{"formula": "SiClOCH3 bound to the Si-terminated (210) face of HfSi (unit cell with b < c < a)", "xc": "rev-vdW-DF2", "net Bader charge on the adsorbate [e]": -0.66, "work function change on adsorption (one adsorbate per 1.07 nm²) [eV]": -0.41, "highest harmonic wavenumber of the adsorbate [cm-1]": 3036}
{"formula": "amorphous indium zinc oxide with an atomic In:Zn ratio of 1:1", "case": "O atom (bonded to 2 In and 2 Zn; 3.85 Å from the defect) at an O vacancy (charge +2; the missing O was bonded to 2 In and 2 Zn; nearest metals Zn at 2.4 Å, In at 2.5 Å, Zn at 2.7 Å, In at 2.8 Å and Zn at 2.9 Å)", "xc": "r2SCAN meta-GGA", "remark": "not checked against measurements; a learned potential made the glass; without the cell's charged background, about 0.2 eV higher per unit of positive charge; with the core hole its sign may differ", "initial-state O 1s binding-energy shift (relative to its element's mean in the defect-free film) [eV]": 0.03, "initial-state O 1s binding-energy shift (relative to the same atom without the defect) [eV]": 0.30}
{"formula": "NO adsorbed on α-cristobalite SiO2(101) with 4.9 Si-CH3 per nm²", "case": "undissociated, 0.61 molecules/nm²", "xc": "r²SCAN+rVV10", "remark": "at best metastable, as a reacted form is lower in r2SCAN+rVV10", "net Bader charge on the adsorbate [e]": -0.01, "vacuum level shift on adsorption [eV]": 0.00, "magnitude of the adsorbate's Hirshfeld spin moment [μB]": 0.97}
{"formula": "TiN(001)/a-SiO2/TiN(001) MIM structure with 1.7 added oxygen atoms per nm²", "case": "Si atom (bonded to 3 O at 1.61 to 1.71 Å and 1 Si at 2.46 Å; 1.5 Å from the defect's centre; 3.0 Å into the amorphous SiO2 from the electrode's outer plane) at an O vacancy (3.9 Å into the amorphous SiO2 from the electrode's outer plane) in a stack", "xc": "LAK ΔSCF on r²SCAN geometries", "remark": "atoms' shifts narrowly missed their lab check; one small model of the interface; the oxide's binding energies are probably too high", "core-level Si 2p binding energy (from the Fermi level, calibrated to one measured line) [eV]": 102.70}
{"formula": "gas-phase oxidative addition TaHCp2 + HCl → TaH2Cp2Cl", "xc": "ωB97M-V//ωB97X-D3(BJ)", "remark": "this method missed its lab check on transition metals' reaction enthalpies; strong spin-orbit coupling is left out; the path may end in a higher isomer of the product", "reaction enthalpy at 298 K [kJ/mol]": -190.1, "Gibbs energy of reaction at 100 °C and 1 bar [kJ/mol]": -129.5, "Gibbs energy of reaction at 200 °C and 1 bar [kJ/mol]": -113.0, "Gibbs energy of reaction at 300 °C and 1 bar [kJ/mol]": -96.6, "Gibbs energy of reaction at 400 °C and 1 bar [kJ/mol]": -80.2}
{"formula": "beta-Si3N4", "case": "substitutional selenium impurity at the nitrogen site, charge +2, spin 1/2, on the N site with 3 Si at a mean 1.73 Å, about C3h symmetry, nucleus: N with 3 Si at 1.78 Å, 2.75 Å from the atom with the most spin, mean of 2 alike", "xc": "PBEsol on HSE06 geometries", "isotropic ¹⁴N hyperfine coupling a [MHz]": 14.6, "axial ¹⁴N hyperfine coupling b (A∥ = a + 2b) [MHz]": 9.30, "quadrupole coupling eQVzz/h of ¹⁴N [MHz]": -0.94, "net spin on the atom (in its Voronoi cell) [electrons]": 0.180}
{"formula": "monoclinic ZrO2(001) carrying 7.5 bridging OH groups per nm²", "case": "etch step *Zr + *OH + HF(g) + H2O(g) → *Zr-F + H2O(g) + H2O(g) (HF turning OH into H2O, with H2O as the proton's relay), cell area 1.07 nm²", "xc": "r²SCAN+rVV10", "Zr-F distance at the transition state (a bond that the reaction forms) [Å]": 2.17, "O-H distance at the transition state (a bond that the reaction forms, shorter of two) [Å]": 1.07, "O-H distance at the transition state (a bond that the reaction forms, longer of two) [Å]": 1.34, "F-H distance at the transition state (a bond that the reaction breaks) [Å]": 1.34, "O-H distance at the transition state (a bond that the reaction breaks) [Å]": 1.13, "O-Zr distance at the transition state (a bond that the reaction breaks, shorter of two) [Å]": 2.27}
{"formula": "theta-Al2O3", "case": "interstitial lanthanum (La_i) diffusion, path: the lowest for long-range travel along one line, charge +3", "xc": "GGA-PBEsol", "remark": "not checked against measurements", "migration barrier [eV]": 1.50}
{"formula": "gaseous Mn(SiH3)(CO)4", "case": "name: tetracarbonyl(silyl)manganese", "xc": "ωB97M-V//ωB97X-D3(BJ)", "change in the cation's energy on relaxing from the neutral's geometry (the cation is rearranged) [eV]": -1.14, "change in the anion's energy on relaxing from the neutral's geometry [eV]": -0.29}
{"formula": "near-interface Si dangling bond (N3 backbonds) + SH, Si3N4 on polar GaN", "case": "N-face (000-1) GaN/a-Si3N4 interface 2, 5.1 Å into the Si3N4", "xc": "TASK", "remark": "one site in one model; a metastable level in HSE06; a lower structure may be missing; the passivant also bonds to other atoms; its rebonding leaves an atom further out short of a bond; the defect moves or rebonds away from this site; the carrier is trapped on other atoms nearby; its depth differs with its charge; the same calculation in HSE06 missed its lab check", "transition level above valence band of GaN (+2/+1) [eV]": 1.85}
{"formula": "Hf single atom on free-standing 1H-phase MoS2 monolayer with one Re dopant occupying one Mo site", "xc": "rev-vdW-DF2 on r²SCAN+rVV10 geometries", "remark": "not checked against measurements", "barrier to pass through the sheet from where it lands [eV]": 1.73}
{"formula": "the reaction CH3CHCH2* → CH3CHCH* + H* on Ir(100)", "xc": "harmonic transition-state theory on RPBE//rev-vdW-DF2", "log10 of the forward rate constant in s⁻¹ (200 °C)": 10.2, "log10 of the forward rate constant in s⁻¹ (300 °C)": 10.7, "log10 of the forward rate constant in s⁻¹ (400 °C)": 11.1, "log10 of the backward rate constant in s⁻¹ (300 °C, per site at unit coverages)": 7.8, "log10 of the reaction probability per collision from the gas (300 °C)": -1.1}
{"formula": "O vacancy near the polar 4H-SiC/SiO2 interfaces (model 3)", "case": "3.2 Å into a-SiO2 from interface 1, SiO2/4H-SiC(0001) (Si face), 2 Si neighbors", "xc": "r2SCAN meta-GGA", "remark": "one site in one model; a metastable level in HSE06; the same calculation in HSE06 missed its lab check", "transition level above valence band of 4H-SiC (+2/+1) [eV]": 0.13}
{"formula": "cubic diamond (C)", "case": "sodium at a substitutional site, μ_tot(q = 0) = 3 μB, μ_tot(q = -1) = 2 μB", "xc": "HISS", "remark": "the spin is unsure; this method missed its lab check", "transition level above valence band (0/-1) [eV]": 3.64, "transition level below conduction band (0/-1) [eV]": 2.38}
{"formula": "substrate-free Hf0.5Zr0.5O2 film 5 cation layers thick, cut parallel to the (111) plane of the non-polar Pbcn crystal", "case": "alternating Hf/Zr planes, NH replacing O at a coverage of 2 per 48 Å² per side, indexed to a 4.9 × 5.7 × 5.2 Å cell", "xc": "one-shot HSE06 on r²SCAN+rVV10 orbitals and geometries", "remark": "not checked against measurements; it may have no barrier to the lower form; sensitive to the arrangement of H; only metastable; the k-mesh can miss a band edge", "ionisation energy (face with the higher vacuum level) [eV]": 6.33, "ionisation energy (face with the lower vacuum level) [eV]": 6.19, "electron affinity (face with the higher vacuum level) [eV]": 1.58, "electron affinity (face with the lower vacuum level) [eV]": 1.44, "calculated band gap (counting any surface states) [eV]": 4.75}
{"formula": "amorphous gallium zinc oxide with an atomic Ga:Zn ratio of 1:5", "case": "Ga atom (bonded to 4 O at 1.82 to 1.89 Å) (the lower in coupling of 2 such), defect-free quenched configuration #5", "xc": "HSE06 on r²SCAN geometries", "remark": "such values missed their lab check; a learned potential made the glass", "quadrupole coupling C_Q of ⁷¹Ga [MHz]": -14.3}
{"formula": "2-electron reduction of aqueous [AsO2(HPO4)(OH)]²⁻, with uptake of 2 H⁺, to [As(PO4)(OH)2]²⁻ and H2O", "case": "ligand, in any protonation state: phosphate", "xc": "r²SCAN-D4/SMD//B3LYP-D4 with 12 explicit outer waters", "remark": "the method's mean absolute error on like measurements is 0.30 V", "standard reduction potential vs SHE [V]": 0.32}
{"formula": "layered hexagonal (held flat) Al0.67Sc0.33N with Si on 2.08% of the cation sites and C on 2.08% of the anion sites", "case": "stress-free, one quasi-random Al31Sc16SiCN47 cell", "xc": "r²SCAN+rVV10", "mean Bader charge of Al [e]": 2.51, "mean Bader charge of Sc [e]": 1.87, "mean Bader charge of Si [e]": 2.99, "mean Bader charge of N [e]": -2.30, "mean Bader charge of C [e]": -2.61}
{"formula": "SiC", "sg": "P63mc", "case": "wurtzite structure, in shear on (0001) along [2-1-10], other stresses relaxed", "xc": "r2SCAN meta-GGA", "remark": "not checked against measurements", "engineering shear strain at the peak stress [%]": 31.5}
{"formula": "amorphous phase of In-Ga-Zn-O with 1:1:2 cation stoichiometry", "case": "Ga atom (bonded to 4 O; 3.47 Å from the defect) at an O vacancy (charge 0; the missing O was bonded to 2 In and 1 Ga; nearest metals Ga at 1.5 Å, In at 1.7 Å, In at 2.2 Å, Ga at 3.3 Å and Ga at 3.5 Å)", "xc": "r2SCAN meta-GGA", "remark": "not checked against measurements; a learned potential made the glass; with the core hole its sign may differ", "initial-state Ga 1s binding-energy shift (relative to its element's mean in the defect-free film) [eV]": -0.21, "initial-state Ga 1s binding-energy shift (relative to the same atom without the defect) [eV]": -0.14}
{"formula": "amorphous phase of In-Ga-Zn-O with 4:1:1 cation stoichiometry", "case": "O atom (bonded to 4 In; 2.74 Å from the defect) at interstitial H (charge -1; as H on metal; nearest metals Zn at 1.7 Å, In at 1.9 Å, In at 3.1 Å, Zn at 3.2 Å and In at 3.2 Å)", "xc": "LAK on r²SCAN geometries", "remark": "such values missed their lab check; a learned potential made the glass; usually not the lowest form at this charge; the sign means little, as η is near 1", "quadrupole coupling C_Q of ¹⁷O [MHz]": -2.05}
{"formula": "gaseous ZrCl3(NEt2)", "case": "name: trichloro(diethylamido)zirconium", "xc": "binary-encounter-Bethe (BEB) theory on G0W0 levels//ωB97X-D3(BJ)", "remark": "not checked against measurements", "total electron-impact ionization cross section at 70 eV [Å²]": 28.3, "total electron-impact ionization cross section at 100 eV [Å²]": 27.3, "total electron-impact ionization cross section at 200 eV [Å²]": 21.4, "total electron-impact ionization cross section at 500 eV [Å²]": 12.4, "total electron-impact ionization cross section at 1000 eV [Å²]": 7.46}
{"formula": "reaction Ni(EtCp)2* → Ni(cyclo[C(CHCH3)CHCHCHCH])(EtCp)* + H* on Ni/Si-terminated NiSi(111) precovered with 2.6 H per nm²", "case": "supercell area of 1.54 nm²", "xc": "r²SCAN+rVV10//rev-vdW-DF2", "remark": "the same calculation in rev-vdW-DF2 missed its lab check on clean surfaces' barriers", "activation barrier from the adsorbed reactant [eV]": 0.99, "energy of the transition state less that on the clean surface, both relative to the gas [eV]": 0.40}
{"formula": "reaction Al(C2H5)2(EtCp)* → Al(C2H5)(EtCp)* + C2H5* on Al-terminated Ni2Al3(10-11)", "xc": "rev-vdW-DF2", "remark": "this method missed its lab check; an adsorbate's ring lies on the surface, and has nearly left its metal", "activation barrier from the adsorbed reactant [eV]": 0.76}
{"formula": "formation of SiH3SiH2SiH2* and H* from Si3H8* on the Co/Si-terminated CoSi(100) slab with PF3 preadsorbed at a surface density of 4.3 nm⁻²", "case": "supercell area of 1.17 nm²", "xc": "RPBE//rev-vdW-DF2", "remark": "not checked against measurements; an adsorbed state may be short-lived", "reaction energy (each species adsorbed separately) [eV]": 0.15}
{"formula": "CHOH adsorbed on Ru(0001) precovered with 1.3 cod per nm²", "case": "1.59 nm² cell, cod: 1,5-cyclooctadiene", "xc": "r²SCAN+rVV10//rev-vdW-DF2", "remark": "the same calculation in rev-vdW-DF2 missed its lab check on clean surfaces; an adsorbed state may be short-lived; the clean surface's cell may differ in width", "change in adsorption energy from the clean surface (positive if weaker) [eV]": 0.23}
{"formula": "Si2N2O/Si(001)", "case": "Si atom (bonded to 2 O at 1.59 to 1.60 Å and 2 N at 1.65 to 1.83 Å; 2.8 Å from the defect's centre; 3.9 Å into the amorphous Si2N2O from the interface) at an O vacancy (charge +2; 2.8 Å into the amorphous Si2N2O from the interface) in a stack", "xc": "PBEsol ΔSCF on HSE06 geometries", "remark": "atoms' shifts narrowly missed their lab check; one small model of the interface; the frozen core made Si's shifts 12% too large in test molecules", "core-level Si 2p binding-energy shift (relative to the same atom without the defect) [eV]": 0.93, "initial-state part of the Si 2p shift (relative to the same atom without the defect) [eV]": 0.99, "final-state (screening) part of the Si 2p shift (relative to the same atom without the defect) [eV]": -0.06}
{"formula": "hydrogenated amorphous silicon, with 10% H (modelled as H12Si108)", "case": "reaction Si-H + CH3OH → Si-OCH3 + H2 of one molecule with one Si-H bond, at one 1.5 Å bond picked for a low transition state, with the attacked Si bonded to H at 1.50, Si at 2.35, Si at 2.45 and Si at 2.49 Å, and the leaving H to 1 Si", "xc": "rev-vdW-DF2 on r²SCAN+rVV10 geometries", "remark": "barely checked against measurements; a learned potential made the glass; other bonds change too; some cells of the glass have a lower form; probably about 0.2 eV too low, to judge by coupled cluster on molecules; counted from a lower form of the glass", "transition-state energy (relative to the free gas and the empty glass) [eV]": 1.12}
{"formula": "Si–N scission of a water-solvated silicon nitride cluster (Si(NH2)(OH)2-NH2) by H3PO4 in combination with the H3O⁺ cation", "case": "with 3 extra water molecules treated explicitly, 1 mol L⁻¹ preassembled etchant, via an associative pathway", "xc": "ωB97M-V/SMD//B3LYP-D4", "remark": "this method missed its lab check", "electronic energy of the reactant complex relative to the separated reactants [kJ/mol]": -95.3, "electronic energy of the first transition state relative to the separated reactants (Si-O forms) [kJ/mol]": -97.8, "electronic energy of the intermediate relative to the separated reactants (adduct) [kJ/mol]": -180.3, "electronic energy of the second transition state relative to the separated reactants (Si-N breaks and H transfer) [kJ/mol]": -122.2, "electronic energy of the product complex relative to the separated reactants [kJ/mol]": -223.4}
{"formula": "wurtzite AlN", "sg": "P63mc", "case": "pair made of a substitutional scandium impurity at the aluminum site and a substitutional hafnium impurity at the aluminum site, charge 0, spin 1/2, about C1 symmetry, nucleus: N with 2 Al at 1.83 to 1.85 Å, 1 Hf at 2.02 Å and 1 Sc at 2.07 Å, 2.07 Å from the atom with the most spin", "xc": "HSE06 hybrid DFT", "principal ¹⁴N hyperfine value (smallest in size) [MHz]": -1.56, "principal ¹⁴N hyperfine value (middle in size) [MHz]": -1.74, "principal ¹⁴N hyperfine value (largest in size) [MHz]": 3.74, "core-polarization part of the isotropic ¹⁴N hyperfine coupling [MHz]": -0.70}
{"formula": "two-Si-backed N dangling-bond trap near the Si3N4-on-Si(001) interface", "case": "0.0 Å into the Si from interface 2, total charge -1, reaction: N-H + H in a bond of the channel → bare N + H2", "xc": "r²SCAN + harmonic transition-state theory", "remark": "one path at one site in one model; the bonds that change differ from those named; only H's modes are counted, with one too many at the saddle; no tunnelling; not checked against measurements", "kinetic isotope effect on the forward rate, hydrogen over deuterium (at 125 °C)": 1.9, "kinetic isotope effect on the forward rate, hydrogen over deuterium (at 400 °C)": 1.3}
{"formula": "amorphous Ga-Zn oxide (Ga:Zn = 1:2)", "case": "Zn atom (bonded to 4 O; 3.93 Å from the defect) at an O vacancy (charge +2; the missing O was bonded to 1 Ga and 3 Zn; nearest metals Ga at 1.8 Å, Zn at 2.2 Å, Zn at 2.3 Å, Zn at 2.3 Å and Zn at 3.1 Å)", "xc": "r2SCAN meta-GGA", "remark": "such values missed their lab check; a learned potential made the glass", "quadrupole coupling C_Q of ⁶⁷Zn [MHz]": 15.7, "field-gradient asymmetry η": 0.77}